Formula; System; Method; Rise of the SiCl (at 140.08 fs) [Å]
(111)-oriented Si slab with each top Si atom singly terminated by Cl; recoil ejection of SiCl from the surface, individual trajectory after a 8.435 eV surface-normal kick toward the vacuum on SiCl as a whole, linked to the slab by 3 Si–Si bonds, its Si located 2.06 Å below the uppermost atom, 1.15 nm² cell at 0 K; r2SCAN molecular dynamics; 3.52